compound & case & functional & remark & average interatomic distance in the bonds that stretch [angstrom] \\
\hline
a-SiO$_2$ surface at a coverage of 4.1 OH/nm² & band of the antisymmetric Mo-Cl stretch of Cl bonded to Mo (mixed with the skeletal bend at Mo bonded to four Cl and two O; skeletal bend at Si bonded to four O; 2 modes per cell) at the reacting site before the step O-H* + O-MoCl4* → (O)2MoCl3* + HCl (earlier: MoCl5 binds at O-H and loses Cl as HCl), 1.5 nm² supercell & rev-vdW-DF2 & one small patch, and a learned potential made the glass & 2.358 \\
silicon (100)-(2×1) surface with one NH$_2$ group and one hydrogen atom per dimer and the groups lined up on one side of the row & band of the Si-H stretch of SiH bonded to three Si (3 modes per cell) at the reacting site before the step N-H* + HfCl4 → N-HfCl3* + HCl, 1.2 nm² supercell & rev-vdW-DF2 & - & 1.511 \\